Calculated properties

r²SCAN predicts that NaF5 (I4_1/amd) (at p = 20 GPa) has a lattice constant a of 5.218 Å, a lattice constant c of 8.618 Å, a density of 3.340 g/cm³, a mean distance to the nearest neighbour of 1.720 Å, a shortest distance from Na to its first shell of neighbours of 2.120 Å and a longest distance from Na to its first shell of neighbours of 2.120 Å.